Formula  Space group  System  Theory  Remark  Result  lab value
CuF$_{4}$In  Cmmm, no. 65  shear strain of +5.4% between the [010] and [100] directions  DFT (PBE)  -  maximum spin magnetic moment on a single atom 0.147 μ_B; E(ε) − E(0) 0.818 meV/atom; stress in shear 0.329 GPa  -
In3TeSeS  #8  -  DFT-LDA  -  electron effective mass m* 0.10 m_0  -
lithium iron nitride (Li$_{3}$FeN$_{2}$)  Ibam, no. 72  +1% [010] uniaxial strain  PET-OMat-S (machine-learned potential)  -  E(ε) − E(0) 0.591 meV/atom; uniaxial stress (+ tensile, − compressive) 2.087 GPa  -
InPbS  R$\bar{3}$m, no. 166  under an applied pressure of 2 GPa  rev-vdW-DF2  -  lattice constant a 3.689 Å; length of lattice vector c 42.06 Å; density 7.116 g cm⁻³; ⟨d$_{NN}$⟩ 2.668 Å; shortest Pb–X distance (X in the first shell) 2.995 Å; distance from Pb to its farthest first-shell neighbor 2.995 Å  -
Al$_{4}$CuRh  P4/mmm, no. 123  -  WC  doubtful: it includes the strain energy of another functional's geometry  formation energy -0.4 eV per atom  -
B$_{4}$Cr$_{3}$LaO$_{12}$  R32, no. 155  -  PBE+U  -  formation energy -2.8 eV per atom  -
BrSbSi  P3m1, no. 156  in the unit cell of SiSbI  r2SCAN+rVV10  -  mean Fermi speed 3.435 10⁵ m/s  -
GeMg$_{2}$O$_{6}$Si  R3, no. 146  -0.5% biaxial strain parallel to (0001)  r2SCAN meta-GGA  -  electron effective mass m* 0.42 m_0  -
Co$_{2}$Fe$_{3}$Ni  Cmmm, no. 65  -1.5% [010] uniaxial strain  MACE-MPA-0 (machine-learned potential)  doubtful: it relaxed to a cell whose proportions differ from the given one's by over 8%  cell volume per atom 12 A^3/atom  -
alpha-SnSe  Pnma  +2.4% biaxial strain in the (100) plane  rev-vdW-DF2  -  m$_{h}$* (harmonic average over directions) 0.318 m_0; E(ε) − E(0) 7.303 meV/atom; average in-plane normal stress (+ tensile, − compressive) 1.685 GPa  unstrained SnSe (orthorhombic, distorted NaCl, Pnma): hole mass = 0.15 m_e
AuGa$_{2}$InSb$_{4}$  Pmm2, no. 25  -  DFT (PBEsol)  -  density 6.514 g cm⁻³; ⟨d$_{NN}$⟩ 2.670 Å; lattice constant a 4.320 Å; b 4.339 Å; length of lattice vector c 12.76 Å; mean bond length between the Au site and its 4 nearest neighbours 2.666 Å  -
Ru2CoNiSi8  Cm  -  PET-OMat-S (machine-learned potential)  -  formation energy -0.4 eV per atom  -
AlInSb$_{2}$  R3m, no. 160  shear strain of +2.25% between the [1$\bar{1}$00] and [0001] directions  DFT (PBE)  -  ⟨d$_{NN}$⟩ 2.738 Å; shortest Al–X distance (X in the first shell) 2.692 Å; distance from Al to its farthest first-shell neighbor 2.760 Å  -
HfPtSe$_{3}$Te  P3m1, no. 156  -2% biaxial strain parallel to (0001)  PBE+D3(BJ)  -  calculated E$_{gap}$ 0.0 eV  -
MgHfO3  R3c  -  DFT (PBEsol)  without LO-TO splitting  highest phonon wavenumber at q = 0 (without LO–TO splitting) 760 cm⁻¹  -
W3MoSi8  P2/m  -  PET-OMAD-S (machine-learned potential)  -  lowest q = 0 optical phonon frequency ν$_{opt}$ (minus sign if imaginary) 144.2 cm⁻¹  -
AlCu$_{6}$Sn  Pmm2, no. 25  -  SevenNet-l3i5 (machine-learned potential)  -  Voigt–Reuss–Hill shear modulus 29.30 GPa; E$_{Hill}$ 81.51 GPa  -
Mg2SSe  P-4m2  -1% biaxial strain in the (001) plane  DFT (PBEsol)  -  E(ε) − E(0) 0.682 meV/atom; average in-plane normal stress (+ tensile, − compressive) -0.457 GPa  -
C$_{2}$GeSn$_{3}$  Cm, no. 8  -  DFT (PBEsol)  -  formation energy 0.7 eV per atom  -
RuCoPdSi6  Imm2  -  DFT (PBEsol)  -  formation energy -0.4 eV per atom  -
palladium (Pd)  Fm$\bar{3}$m, no. 225  -  DFT (PBEsol)  -  electronic DOS in a window of about ±0.2 eV centered on the Fermi energy 2.264 states/eV per atom; mean Fermi speed 2.781 10⁵ m/s  -
CHfMo$_{5}$N$_{5}$  P3m1, no. 156  -  MACE-MPA-0 (machine-learned potential)  -  cell volume per atom 10 A^3/atom  -
HfSSe  -  2D sheet  WC  -  calculated E$_{gap}$ 0.6 eV  -
GaIn$_{3}$S$_{2}$Se$_{2}$  P3m1, no. 156  -  PBE+D3(BJ)  -  m$_{h}$* (harmonic average over directions) 0.209 m_0; Voigt–Reuss–Hill shear modulus 16.51 GPa; E$_{Hill}$ 41.61 GPa; elastic stiffness coefficient c$_{11}$ 74.38 GPa; elastic stiffness coefficient c$_{12}$ 23.99 GPa  -